First-principles data

| compound | space group | theory | remark | result |
|---|---|---|---|---|
| SrMoSbO6 | P-31c | r2SCAN+U | - | mean spins with what they induce (Mo) 1 μB |
| Sm3OsO7 | Cmcm | DFT-r2SCAN | - | mean spins with what they induce (Os) 2.78 μB |
| Sr2VS4 | P2_1/m | r2SCAN+rVV10 | Some of its fitted couplings may be false, so none of these values can be relied on | mean spins with what they induce (V) 1 μB |
| MgFeGaO4 | Imma | r2SCAN+U | - | mean spins with what they induce (Fe) 5 μB |
| RuBrF3 | Cmmm | r2SCAN+rVV10 | - | mean spins with what they induce (Ru) 2 μB |
| C10H10Br4MnN2 | C2/c | r2SCAN+rVV10 | - | mean spins with what they induce (Mn) 5 μB |
| Li2WCl6 | R-3 | r2SCAN+U+rVV10 | - | mean spins with what they induce (W) 2 μB |
| SmFe2Ge2 | I4/mmm | DFT-r2SCAN | - | mean spins with what they induce (Fe) 2.65 μB |
| Hf2VAuN | P4/mmm | DFT-r2SCAN | - | mean spins with what they induce (V) 2.13 μB |
| Ba2BiCoO5 | Cmc2_1 | DFT-r2SCAN | - | mean spins with what they induce (Co) 3.82 μB |
| V2PTe2 | R-3m | DFT-r2SCAN | - | mean spins with what they induce (V) 1.27 μB |
| Ca2RuO4 | I4/mmm | DFT-r2SCAN | - | mean spins with what they induce (Ru) 1.99 μB |
| Mg2Co2P | P4/mbm | DFT-r2SCAN | - | mean spins with what they induce (Co) 1.05 μB |
| Ti3SeBr4Cl3 | P3 | r2SCAN+U+rVV10 | - | mean spins with what they induce (Ti) 1 μB |
| Ca3VCl8 | R-3m | r2SCAN+U+rVV10 | - | mean spins with what they induce (V) 3 μB |
| Cs4VS4 | P4_2/nmc | r2SCAN+rVV10 | - | mean spins with what they induce (V) 1 μB |
| marinite Li2Fe(SO4)2 | - | r2SCAN+U | - | mean spins with what they induce (Fe) 4 μB |
| Ag4SnF10 | I4/m | DFT-r2SCAN | - | mean spins with what they induce (Ag) 0.50 μB |
| CoFeO(PO4) | Pnma | r2SCAN+U | - | mean spins with what they induce (Co) 3 μB; mean spins with what they induce (Fe) 5 μB |
| MgFe2P2 | I4/mmm | DFT-r2SCAN | With all its spins parallel, the crystal lies 7.9 meV per spin above this order in r2SCAN, which is far less than in the model. So its spins don't follow the model, and none of these values can be relied on | mean spins with what they induce (Fe) 0.95 μB |
| K2FeS2F | P-3m1 | DFT-r2SCAN | - | mean spins with what they induce (Fe) 4.72 μB |
| Ti4CoGe | P4/mcc | DFT-r2SCAN | With all its spins parallel, the crystal lies 9.6 meV per spin above this order in r2SCAN, which is far less than in the model. So its spins don't follow the model, and none of these values can be relied on | mean spins with what they induce (Ti) 0.63 μB |
| CsNaRuBr6 | C2 | r2SCAN+rVV10 | - | mean spins with what they induce (Ru) 2 μB |
| BaIrF6 | R-3 | DFT-r2SCAN | - | mean spins with what they induce (Ir) 1 μB |